Computed values

Compound & Space group & Theory & Remark & Result \\
\hline
In3BAs4 & Cm & HSE06 & - & computed smallest direct gap 0.228 eV \\
HfSi3O8 & C2/m & PET-OMat-S (machine-learned potential) & - & volume 9.1 Å³/atom \\
Cu2ZnZrSe3Te & Cm & PBEsol & - & volume 21.9 Å³/atom \\
CrMo2S2Se4 & P3m1 & r2SCAN+rVV10 & not the ground state; doubtful & formation energy -0.70 eV/atom \\